Calculated properties

| compound | space group | theory | remark | result |
|---|---|---|---|---|
| LaMn₃Si₂ | P6/mmm | DFT (PBEsol) | doubtful | near-Fermi-level density of states (DOS, window half-width ≈ 0.2 eV) 0.935 states/eV per atom |
| WMoRh₃Al₇ | P312 | MACE-MPA-0 (machine-learned potential) | without LO-TO splitting | highest optical phonon frequency at Γ 295 cm^-1 |
| silicon carbide | P6₃/mmc | DFT (PBE) | - | near-Fermi-level density of states (DOS, window half-width ≈ 0.2 eV) 0.120 states/eV per atom; energy relative to the P63mc phase 784.1 meV/atom |
| TaSn2Te6 | P-3m1 | DFT-LDA | doubtful: it includes the strain energy of another functional's geometry | formation enthalpy -0.12 eV/atom |